Simulation summary

Q: What does r2SCAN and HSE06 give for CoSF [P2/m]?
A: The frequency ω of the strongest infrared-active mode is 306 cm^-1, the band strength A of the most intense IR absorption is 156 km/mol, the total IR intensity is 402 km/mol and the highest longitudinal-optic (LO) polar mode frequency is 388 cm^-1.